Simulation summary

RPBE gives orthorhombic GeSnO3 in Amm2 a hole mass (harmonic mean over directions) of 1.798 m_e.

AM05 gives rhombohedral ZnCdGaSc3O8 in R3m (lattice fixed to that of ZnCdGaAl3O8) a hole mass (harmonic mean over directions) of 0.965 m_e.

PBEsol predicts that orthorhombic ordered Sn0.25Ge0.5Si0.25O2 in Imm2 (at 4 GPa) has a hole mass (harmonic mean over directions) of 1.280 m_e.

rVV10 gives monoclinic ordered Ga0.75Al0.25P in Cm a hole mass (harmonic mean over directions) of 0.219 m_e.

GFN1-xTB (tight binding) predicts that monoclinic ordered Hf0.25Ti0.75O2 in C2/m (uniaxial [001] strain of -0.8%) has a hole mass (harmonic mean over directions) of 0.801 m_e, an energy relative to the unstrained cell of 0.248 meV/atom and a uniaxial stress, positive in tension of -1.001 GPa.

PBEsol predicts that rhombohedral ScZnInO4 in R3m has a hole mass (harmonic mean over directions) of 1.886 m_e.

PBE predicts that cubic CaCdCo4O8 in F-43m (remark: doubtful) has a hole mass (harmonic mean over directions) of 5.409 m_e.

PBE gives orthorhombic In2GaSc2Sb5 in Imm2 a hole mass (harmonic mean over directions) of 0.433 m_e.

PBEsol gives Li8ZrO6 in R-3 (at 9 GPa) a hole mass (harmonic mean over directions) of 1.523 m_e.

PBE+D3(BJ) gives SrPbSbI in Pmm2 (on the lattice of SrPbAsI) a hole mass (harmonic mean over directions) of 0.658 m_e.

PBEsol gives Sn2GeSi3N8 in Pm (+1.5% biaxial strain in the (001) plane) (remark: doubtful) a hole mass (harmonic mean over directions) of 1.806 m_e.

PBE predicts that cubic ordered SrHf0.5Zr0.5O3 in Fm-3m has a hole mass (harmonic mean over directions) of 1.278 m_e.

r2SCAN gives chalcopyrite zinc silicon diarsenide a hole mass (harmonic mean over directions) of 0.181 m_e and a melting point of 1355 K. In experiments on ZnSiAs2 (I-42d), the melting point is 1311 K (chalcopyrite).

PBEsol gives rhombohedral ordered Ga0.25Al0.75P0.5As0.5 in R3m a hole mass (harmonic mean over directions) of 0.215 m_e.

GFN1-xTB (tight binding) gives orthorhombic ordered Mo0.75W0.25Se2 in Imm2 a hole mass (harmonic mean over directions) of 0.982 m_e.

r2SCAN gives GaSb4As5 in Cm a hole mass (harmonic mean over directions) of 0.404 m_e.

PBE gives SnGe3SSe3 in R3m (remark: doubtful) a hole mass (harmonic mean over directions) of 0.342 m_e.

PBEsol gives CsRbSnCl6 in F-43m (remark: doubtful) a hole mass (harmonic mean over directions) of 1.567 m_e.

GFN1-xTB (tight binding) gives rhombohedral ordered Sn0.2Si0.8C in R3m (biaxially strained by +1.5% in the (0001) plane) a hole mass (harmonic mean over directions) of 1.242 m_e, an energy relative to the unstrained cell of 7.810 meV/atom and a mean in-plane stress, positive in tension of 7.011 GPa.

LDA gives tetragonal SrPbTi2O6 in P4/mmm (remark: doubtful) a hole mass (harmonic mean over directions) of 1.409 m_e.

SCAN gives orthorhombic ordered Sn0.25Ge0.25Si0.5O2 in Cmmm a hole mass (harmonic mean over directions) of 1.387 m_e.

PBEsol predicts that Zn5S3Se2 in R3m (+1.5% shear strain between [11-20] and [1-100]) has a hole mass (harmonic mean over directions) of 0.353 m_e, an energy relative to the unstrained cell of 0.454 meV/atom and a shear stress of 0.472 GPa.

PBE gives monoclinic AlIn2Ga3N6 in Cm a hole mass (harmonic mean over directions) of 0.340 m_e.

GFN1-xTB (tight binding) gives trigonal ordered W0.75Mo0.25S0.5Se1.5 in P3m1 (uniaxial [11-20] strain of +1.2%) a hole mass (harmonic mean over directions) of 0.756 m_e, an energy relative to the unstrained cell of 1.356 meV/atom and a uniaxial stress, positive in tension of 1.931 GPa.